crystal  space group  theory  result
MgGa2GeO6  R3  DFT (r2SCAN)  calculated band-gap energy 3.61 eV
W18O53  #2  hybrid DFT (HSE06)  calculated band-gap energy 0.00 eV
tetragonal PbTiO3(100) slab  -  DFT (r2SCAN)  surface formation energy 0.82 J/m2
LiNi5Sn3  Cmcm  DFT (r2SCAN)  magnetization M 0.00 Bohr magnetons per atom
ordered In0.5Al1.5O3  #146  SCAN  volume per atom 9.4 Å³ per atom
Ta3W13SnSb  #107  DFT (r2SCAN)  volume per atom 17.3 Å³ per atom
ThMgCu4  F-43m  DFT (r2SCAN)  bulk modulus 108 GPa
BiAlS3  Pm  hybrid DFT (HSE06)  calculated direct band gap 3.16 eV; calculated E_gap with SO coupling 2.06 eV